Calculations on CaZnO₂ in P4/mmm, #123 with rigid-ion Morse (force field) (remark: doubtful: the cell and its end members may not have kept one structure) yield a mixing energy relative to CaO and ZnO in the Fm3̄m structure of 200.3 meV per atom.